r2SCAN predicts that the Ca-Ni-Sn compound Ca₇Ni₄Sn₁₃ (P4/m, No. 83) has a G of 32.8 GPa, a modulus of elasticity of 83.6 GPa, a Poisson's ratio of 0.27, a ρ_calc of 5.93 g/cc, an inverse volume compressibility of 61.3 GPa and a universal anisotropy index A^U of 0.10.

r2SCAN predicts that CdGeN₂ (cadmium germanium nitride) (Pna2₁, No. 33) has a G of 75.6 GPa, a modulus of elasticity of 196 GPa, a Poisson's ratio of 0.30, a ρ_calc of 6.74 g/cc, an inverse volume compressibility of 162 GPa and a universal anisotropy index A^U of 0.19.

r2SCAN gives Ca5MgZn4 (P4/mmm) a G of 22.8 GPa, a modulus of elasticity of 55.7 GPa, a Poisson's ratio of 0.22, a ρ_calc of 3.14 g/cc, an inverse volume compressibility of 33.8 GPa and a universal anisotropy index A^U of 0.94.

r2SCAN predicts that the Mg-Cu-Al compound Mg₂Cu₃Al (P6₃/mmc, No. 194) has a G of 61.2 GPa, a modulus of elasticity of 152 GPa, a Poisson's ratio of 0.24, a ρ_calc of 5.05 g/cc, an inverse volume compressibility of 98.9 GPa and a universal anisotropy index A^U of 0.07.

r2SCAN gives lanthanum magnesium germanide (La₃Mg₇Ge₄) (C2/m, No. 12) a G of 40.9 GPa, a modulus of elasticity of 99.1 GPa, a Poisson's ratio of 0.21, a ρ_calc of 4.47 g/cc, an inverse volume compressibility of 56.7 GPa and a universal anisotropy index A^U of 0.38.

r2SCAN gives the Sr-Y-In compound Sr₅YIn₆ (Immm, No. 71) a G of 19.8 GPa, a modulus of elasticity of 49.9 GPa, a Poisson's ratio of 0.26, a ρ_calc of 5.26 g/cc, an inverse volume compressibility of 34.9 GPa and a universal anisotropy index A^U of 1.7.

r2SCAN predicts that Cu₃TaSe₃S (R3m, No. 160) has a G of 25.2 GPa, a modulus of elasticity of 62.4 GPa, a Poisson's ratio of 0.24, a ρ_calc of 5.98 g/cc, an inverse volume compressibility of 39.2 GPa and a universal anisotropy index A^U of 0.31.

r2SCAN predicts that erbium sulfide (Er₅S₇) (C2/m, No. 12) has a G of 44.4 GPa, a modulus of elasticity of 114 GPa, a Poisson's ratio of 0.28, a ρ_calc of 6.66 g/cc, an inverse volume compressibility of 87.0 GPa and a universal anisotropy index A^U of 0.43. Experiment gives Er5S7 (C2/m) a density of 6.71 g/cm³ (x-ray).

r2SCAN+rVV10 predicts that NaMgSb (P4/nmm) has a G of 18.3 GPa, a modulus of elasticity of 45.8 GPa, a Poisson's ratio of 0.25, a ρ_calc of 3.46 g/cc, an inverse volume compressibility of 30.3 GPa and a universal anisotropy index A^U of 0.55.

r2SCAN gives Sr13Mg2 (P-1) a G of 7.4 GPa, a modulus of elasticity of 18.8 GPa, a Poisson's ratio of 0.26, a ρ_calc of 2.54 g/cc, an inverse volume compressibility of 13.0 GPa and a universal anisotropy index A^U of 2.5.

r2SCAN+rVV10 predicts that indium bismuth arsenide (In₂BiAs) (I-42d, No. 122) has a G of 21.9 GPa, a modulus of elasticity of 56.9 GPa, a Poisson's ratio of 0.30, a ρ_calc of 6.54 g/cc, an inverse volume compressibility of 47.7 GPa and a universal anisotropy index A^U of 0.69.

r2SCAN gives (O₂)Zn₂F₅ (Cmmm, No. 65) a G of 27.1 GPa, a modulus of elasticity of 73.5 GPa, a Poisson's ratio of 0.36, a ρ_calc of 4.16 g/cc, an inverse volume compressibility of 86.0 GPa and a universal anisotropy index A^U of 0.47.

r2SCAN gives Rb2KIrH6 (Fm-3m) a G of 17.1 GPa, a modulus of elasticity of 42.5 GPa, a Poisson's ratio of 0.24, a ρ_calc of 4.34 g/cc, an inverse volume compressibility of 27.4 GPa and a universal anisotropy index A^U of 0.00.

r2SCAN predicts that palladium tin selenide (PdSnSe₂) (Pmn2₁, No. 31) has a G of 30.6 GPa, a modulus of elasticity of 81.0 GPa, a Poisson's ratio of 0.32, a ρ_calc of 7.21 g/cc, an inverse volume compressibility of 75.9 GPa and a universal anisotropy index A^U of 0.62.

r2SCAN+U gives NiAs2O6 (P-31m) a G of 96.2 GPa, a modulus of elasticity of 244 GPa, a Poisson's ratio of 0.27, a ρ_calc of 5.76 g/cc, an inverse volume compressibility of 164 GPa and a universal anisotropy index A^U of 0.60.

r2SCAN gives the Er-V-Sn compound ErV₆Sn₆ (P6/mmm, No. 191) a G of 88.0 GPa, a modulus of elasticity of 215 GPa, a Poisson's ratio of 0.22, a ρ_calc of 8.26 g/cc, an inverse volume compressibility of 130 GPa and a universal anisotropy index A^U of 0.05.